Simulation summary

formula; symmetry; case; functional; remark; mean electron mass [electron masses]; expt.
PbHf2SiO8; Pm, No. 6; same cell size and shape as TiHf2SiO8; DFT-r2SCAN; -; 0.60; -
molybdenum sulfide selenide (MoSeS); C2/m, No. 12; -2% equibiaxial strain in (100); PBE+D3(BJ); doubtful; 0.48; -
LiNbO3-type zinc metastannate; -; -; DFT-PBE; -; 0.16; -
silicon carbide (SiC); P3m1, No. 156; -; DFT-PBE; -; 0.35; SiC (phase not stated): electron mass = 0.6 m_e
Sr3HfTi2O9; P-3m1, No. 164; -; DFT-PBE; -; 0.58; -
Y4MgZnSe8; F-43m; -; GLLB-SC; -; 0.27; -
GeTiO4; P312, No. 149; -0.5% equibiaxial strain in (0001); DFT-PBEsol; -; 1.79; -
NaAgTe; P4/nmm; -; DFT-PBEsol; -; 0.06; -
GeSi5C6; Cm, No. 8; -; GFN1-xTB (tight binding); -; 0.42; -
GeSiO4; P21/c, No. 14; ε_[001] = -1%, uniaxial; DFT-PBEsol; -; 0.35; -
GeSb2O6; R3, No. 146; -; DFT-PBEsol; -; 1.22; -
Sc2Ge2Te5; P-3m1, No. 164; -; DFT (LDA); -; 0.51; -
strontium metaniobate (SrNb2O6); P4/mmm, No. 123; +1.5% equibiaxial strain in (001); DFT-r2SCAN; doubtful; 0.44; -
hafnium titanate (HfTiO4); Pmmm, No. 47; ε_[010] = -1.5%, uniaxial; DFT-r2SCAN; doubtful; 0.95; -
YSc2In2N5; R3m; -; DFT-PBE; -; 0.56; -
MnBr2; C2/m; +1.6% biaxial strain in the (001) plane; MS2; doubtful; 1.89; -
MgZnO2; Pm; -1.5% biaxial strain in the (001) plane; DFT (LDA); -; 0.27; -
Cs2YAgF6; Fm-3m, No. 225; +4.5% equibiaxial strain in (110), other strain components zero; WC; -; 0.53; -
LiAgTaNbO6; R3; -; PW91; -; 1.33; -
SnYSbTe4; -; free-standing 2D crystal, same cell size and shape as SnBiSbTe4; revTPSS; -; 0.24; -
SnGeTi2O8; Pmmm, No. 47; ε_[001] = +1.6%, uniaxial; DFT-PBEsol; -; 0.51; -
GaAl2B3N6; P-6m2, No. 187; -; DFT (LDA); -; 0.78; -
B1 lead sulfide; -; -; rVV10; -; 0.15; electron mass = 0.1 m_e
CsTlI2; P-3m1; -; DFT-PBE; -; 0.40; -